DFT results

Compound & Case & Theory & Remark & Result \\
\hline
Si₃N₄/GaN (polar faces) & N atom (bonded to 3 Si at 1.71 to 1.78 Å; 4.8 Å from the defect's centre; 5.3 Å into the amorphous Si3N4 from the interface at the N face (000-1) of GaN) at an N vacancy (charge 0; spin moment 1 μB; 5.1 Å into the amorphous Si3N4 from the interface at the Ga face (0001) of GaN) in a stack & PBEsol ΔSCF on HSE06 geometries & atoms' shifts narrowly missed their lab check; one small model of the interface; the mean of any spin-split line; includes a wider rearrangement of the stack; atoms move off their sites; a lower structure may be missing & N 1s binding energy shift with respect to the same atom without the defect -0.25 eV \\
zinc-blende GaP & nitrogen-sulfur pair (N_P–S_P), charge +1, atom: N with 4 Ga at 2.02 to 2.08 Å, part of the defect & PBEsol ΔSCF on r2SCAN geometries & such values missed their lab check; one k-point can split like atoms by about 0.3 eV & N 1s binding energy minus that of nitrogen substituting for phosphorus in charge state 0 0.33 eV \\